Simulation summary

Q: What does r²SCAN give for an In2O5P(01-1) slab [P-1, #2] (terminated by O over O)?
A: The computed band gap energy at the crystal face is 0.00 eV.

Q: What does r²SCAN with HSE06 band edges give for a Li atom occupying a Zn lattice site (Li_Zn) in InZn2AgS4 [I-42m, #121] (in the growth regime where the defect forms most readily) (remark: further charges may be stable)?
A: The formation energy with the Fermi level at midgap is 0.16 eV.